Calculated properties

BiCuP2Te6 (R-3), (0001) surface; r²SCAN+rVV10; VBM depth below vacuum: 5.5 eV